Cd4HgTe2Se3 (space group Cm) was studied in r²SCAN, where its E_form equals -0.56 eV/atom.

Be3MgTe4 (space group P-43m) was studied in r²SCAN, where its E_form equals -0.55 eV/atom.

Within PET-OMat-S (machine-learned potential), In2Pd3 (space group P-3m1) is found to have an E_form of -0.38 eV/atom.

C2H14F4O5SZr (space group P-1) was studied in r2SCAN+D3(BJ) (remark: doubtful: it includes the strain energy of another functional's geometry), where its E_form equals -1.37 eV/atom.

Within PBEsol, In4KRb3P4H4 (space group R3m) is found to have an E_form of -0.31 eV/atom.

GaAu2 (space group Fm-3m) was studied in PET-OMat-S (machine-learned potential), where its E_form equals -0.14 eV/atom.

Within r²SCAN, SnCoNb (space group P-62m) (remark: doubtful: it includes the strain energy of another functional's geometry) is found to have an E_form of -0.01 eV/atom.

Within LDA, Al2Pt2FeMnTi2 (space group P-4m2) is found to have an E_form of -0.74 eV/atom.

NaLiSnF6 (space group P312) was studied in LDA, where its E_form equals -3.05 eV/atom.

Al6CoWTi (space group P2) was studied in vdW-DF2 (remark: doubtful: it includes the strain energy of another functional's geometry), where its E_form equals -0.18 eV/atom.

Within HSE06, Hf2Ta3Si4 (space group P21/c) (remark: doubtful: it includes the strain energy of another functional's geometry) is found to have an E_form of -0.86 eV/atom.

Ba2MgAs2 (space group Cmc21) was studied in r2SCAN+D3(BJ) (remark: doubtful: it includes the strain energy of another functional's geometry), where its E_form equals -1.27 eV/atom.

ZrTiNi2Ge4 (space group P4mm) was studied in HSE06 (remark: doubtful: it includes the strain energy of another functional's geometry), where its E_form equals -0.53 eV/atom.

HgGe2SnTe4 (space group Cmmm) was studied in LDA (remark: doubtful: it includes the strain energy of another functional's geometry), where its E_form equals -0.10 eV/atom.

ZnCu2AgSc4 (space group R-3m) was studied in rMS-RPBEl (remark: doubtful: it includes the strain energy of another functional's geometry), where its E_form equals -0.32 eV/atom.

L10 RhV was studied in SCAN (remark: doubtful: it includes the strain energy of another functional's geometry), where its E_form equals -0.46 eV/atom.